Calculated properties

compound; symmetry; case; lab value; theory; remark; result
YCo2Ni2B; C222; -; -; SevenNet-l3i5 (machine-learned potential); -; K0 162 GPa
hafnium sulfide HfS2; -; antimony substitutional on sulfur (Sb_S) in a sheet, 12.5% Sb doping; -; PBEsol; doubtful; workfunction 5.69 eV
sodium nickel selenide NaNiSe2; C2/c; (001) surface plane, 7.3 Å thick; -; PBEsol; -; workfunction 4.73 eV
wurtzite GaP; -; (10-10) surface plane, 6.6 Å thick; GaP (F-43m): ionisation energy = 6.01 eV; PBE0@PBE; -; ionisation energy 6.08 eV
ordered AcOBr0.75Cl0.25; I4mm; -; -; MACE-MPA-0+D3(BJ) (machine-learned potential); -; E_f -3.28 eV atom⁻¹
hexagonal diamond Si; P63/mmc; (10-10) surface, 6.6 Å film, hydrogen-capped; -; revTPSS; -; ionisation energy 4.77 eV
Pb; -; (0001) thin film, ca. 15 Å thick, outermost lead exchanged for cadmium; -; PW91; -; electronic DOS in a window of about ±0.2 eV centered on the Fermi energy 0.666 states/eV per atom
cesium oxide Cs2O; R-3m; (11-20) surface plane, 8.5 Å thick; -; PBE+D3(BJ); doubtful: it includes the strain energy of another functional's geometry; surface energy σ 0.22 J/m²
lanthanum yttrium tantalum oxide LaYTa2O8; P2; -; -; SevenNet-l3i5 (machine-learned potential); -; E_f -3.25 eV atom⁻¹
ordered Hg0.5Zn0.5Te; P-4m2; indium substitutional on zinc (In_Zn), 25% In doping; -; PBE; -; "a-axis lattice constant 4.593 Å; c 6.564 Å; average distance from the impurity site to the 4 nearest atoms 2.893 Å; change in average atomic volume 4.820 %"
ordered Ga0.5In0.5N; P3m1; -; -; r2SCAN; -; mean atomic volume 13.4 A^3/atom
In2AlP2As; P3m1; -; -; LDA; -; calculated Eg 0.56 eV
In2Al4PAs5; P3m1; -; -; PBE+D3; -; electronic DOS in a window of about ±0.4 eV centered on the Fermi energy 0.317 states/eV per atom
PdAu3; I4/mmm; (100) surface, 8.1 Å film; -; EAM (force field); -; surface energy σ 1.17 J/m²
platinum nickel silicide PtNiSi2; Pmn2_1; (100) surface plane, 7.0 Å thick; -; LDA; -; workfunction 4.94 eV
scandium indium aluminum nitride ScInAlN3; P3m1; tin substitutional on indium (Sn_In), substitution level 1/4; -; LDA; -; "a-axis lattice constant 3.089 Å; c 7.592 Å; average distance from the impurity site to the 6 nearest atoms 2.217 Å; change in average atomic volume -0.094 %"
iron fluoride FeF2; P4_2/mnm; (001) surface plane, 5.6 Å thick; -; PBE; not the ground state; ionisation energy 4.54 eV
Au3In; Pmmn; -; -; MS2; -; electronic DOS in a window of about ±0.4 eV centered on the Fermi energy 0.306 states/eV per atom
MgCd2ZnO4; Pm; neutral Zn-on-Cd antisite (site 1 of 2), 32-atom cell; -; PBEsol; -; "average nearest-neighbor outward relaxation at the defect site -0.183 Å; largest displacement of a host atom 0.215 Å"
ordered Ni2Si0.5Ge0.5O4; F-43m; -; -; r2SCAN; doubtful; calculated Eg 2.10 eV
GeSi2N4; Cc; carbon substitutional on nitrogen (C_N) (site 2 of 4), 6.25% C doping; -; HSE06@PBE; doubtful; calculated largest energy gap near the Fermi level 2.242 eV
Ni; -; (111) thin film, ca. 10 Å thick, outermost nickel exchanged for gold; -; PBE; -; "electronic DOS in a window of about ±0.2 eV centered on the Fermi energy 1.198 states/eV per atom; spin polarization near the Fermi level -73.82 %; largest single-site spin moment (m_max) 0.740 Bohr magnetons"
D03 Fe3Ga; -; (110) surface plane, 8.0 Å thick; -; LDA; doubtful: it includes the strain energy of another functional's geometry; surface energy σ 2.52 J/m²
YAuZn4; P6/mmm; (11-20) surface, 8.8 Å film; -; PBE; -; surface energy σ 0.97 J/m²